Task: estimate the r²SCAN+rVV10 result for the (001) surface of Ta8Nb8InSe7 (P4mm) (slab: large).
Answer: adsorption energy of H from the exchange-correlation functional chosen for this run 0.01 eV, adsorption energy of N from the exchange-correlation functional chosen for this run -1.82 eV and ΔΔE_ads(H − N) from the density functional used in the trial 1.83 eV

Task: estimate the r2SCAN meta-GGA result for the (120) surface of La4SnBiON (Pmn21) (remark: on (120), N next to La, H to N).
Answer: E_FS(NH3 dissociation, adjacent fragments, r²SCAN) -1.00 eV

Task: estimate the r²SCAN+rVV10 result for orthorhombic InBiO2F2 (Pbcm).
Answer: magnetic moment 0.00 μ_B/atom

Task: estimate the r2SCAN meta-GGA result for rhombohedral CdCa3SrO5 (R3m).
Answer: bulk modulus 116 GPa

Task: estimate the r2SCAN meta-GGA result for the (101) surface of Ta2WC3 (Pnma).
Answer: specific surface energy 2.85 J/m2

Q: What does r²SCAN+U give for the (001) surface of Cu2Mo2O7 (P-1) (on: cation)?
A: The CO adsorption energy (ΔE_ads) at a cationic metal or metalloid center is -1.08 eV, the H2O adsorption energy (ΔE_ads) at a cationic metal or metalloid center is -0.57 eV and the adsorption energy difference (CO minus H2O) at a metal or metalloid cation site is -0.51 eV.

Task: estimate the G0W0@r²SCAN result for behierite (tantalum borate) (start: r²SCAN).
Answer: minimum over k of E_c(k) − E_v(k) in r2SCAN-based G0W0 5.69 eV and minimum direct gap minus fundamental gap from G0W0 on top of r2SCAN 0.06 eV

Q: What does r2SCAN meta-GGA give for the (100) surface of Rh4GeB (Pnma)?
A: The E_vac − E_F is 5.01 eV.